HSE06 (partly with r2SCAN force constants) + T-matrix and Boltzmann transport gives a Ti-on-Al substitution (Ti_Al) in cubic AlP (defects of charge +1 at 1 × 10²⁰ cm⁻³, no scattering by free electrons or holes) (remark: the same calculation in r2SCAN missed its lab check on dopants that give free carriers; the defect's scattering is probably a little low) a reduction of the lattice thermal conductivity at 300 K of 43 % and an added thermal resistivity at 300 K of 7.3 m K/kW.
r2SCAN + T-matrix and Boltzmann transport gives interstitial F in wurtzite BeO (space group P63mc) (charge -1, no free-carrier scattering, 1e20 defects/cm³, averaged over directions) (remark: this method missed its lab check on dopants that give free carriers; the defect's scattering is probably a little low) a reduction of the lattice thermal conductivity at 300 K of 60 % and an added thermal resistivity at 300 K of 4.3 m K/kW.